AlSiP (space group R3m) | a thermal average over PBEsol's bands (fitted to HSE06's) (remark: not converged) | HSE06 conductivity effective mass of electrons: 0.428 m0
MgBa$_{4}$Si$_{2}$N$_{6}$ (space group Fddd) | r²SCAN | total magnetic moment per atom: 0.0 μB per atom
V$_{3}$RbO$_{8}$ (space group P2$_{1}$/m) | r²SCAN | modulus of elasticity in shear: 17 GPa | E: 43 GPa
NaInTe2 (space group I-42d) | DD-RSH-CAM with spin-orbit coupling | calculated smallest vertical gap relative to the band gap E$_{g}$, both from DD-RSH-CAM: 0.00 eV